DFT results

cubic LiI
functional: PBEsol
mean high-frequency relative permittivity: 4.343
polarization-averaged long-wavelength refractive index: 2.084
birefringence Δn (n<sub>e</sub> − n<sub>o</sub>): 0.000
observed: electronic permittivity = 3.8, refractive index = 1.955 (NaCl type, at 589 nm, 291 K)

SnHfSe<sub>4</sub>, sheet
functional: PBEsol
highest zone-center phonon frequency of the computed cell: 231.8 cm^-1

Bi<sub>2</sub>Pt<sub>2</sub>LaLu (space group R3m)
functional: SevenNet-l3i5 (machine-learned potential)
E<sub>form</sub>: -1.01 eV per atom

Sc2In2AlN5 (space group Imm2)
functional: PBE
remark: doubtful
hole effective mass (harmonic mean over directions): 0.439 m_e

IrRu (space group P4/mmm), (110)-oriented surface, d<sub>slab</sub> = 5.7 Å
functional: LDA
WF: 5.25 eV

Ni<sub>3</sub>Cu<sub>2</sub>La (space group P6/mmm)
functional: optB86b-vdW
density of electronic states g(E) within roughly 0.4 eV on either side of the Fermi level: 0.640 states/eV per atom
mixing enthalpy with respect to P6/mmm LaNi<sub>5</sub> and P6/mmm LaCu<sub>5</sub>: -33.60 meV/atom

1T-TiSe<sub>2</sub> (space group P-3m1), sheet, 3 ML
functional: PBE+D3(BJ)
cleavage energy: 0.61 J/m2

BiSnSbTe<sub>4</sub> (space group R3m)
functional: LAK
CBM effective mass: 0.11 m_e

NbN, (11-20) film, film thickness ~9 Å
functional: LDA
density of electronic states g(E) within roughly 0.2 eV on either side of the Fermi level: 0.577 states/eV per atom

Zn<sub>4</sub>MgO<sub>5</sub> (space group Cm), neutral missing Zn atom (site 4 of 4), relative to the pure elements, supercell of 30 atoms
functional: PBE
formation energy E<sub>f</sub>: 5.43 eV

ZnHgCd<sub>3</sub>Te<sub>5</sub> (space group R3m)
functional: PET-OMAD-S (machine-learned potential)
volume: 33.0 Å^3/atom

rock-salt TiN (space group Fm-3m), C substituting for N, 1 in 16
functional: PBE
remark: doubtful: it includes the strain energy of another functional's geometry
substitutional energy: 1.59 eV